BeO(0001)B grown on LaGaO₃(110), lattice match 2; r2SCAN+rVV10; work of separation per unit area: 1.87 J/m^2; smallest cross-interface atomic separation: 1.58 Å; dipole potential step across the interface: 1.92 eV
HgCdTe₂(001) [zincblende (100)] grown on Mg₂NF(001); r2SCAN+rVV10; work of separation per unit area: 0.447 J/m^2; smallest cross-interface atomic separation: 2.29 Å; dipole potential step across the interface: 0.877 eV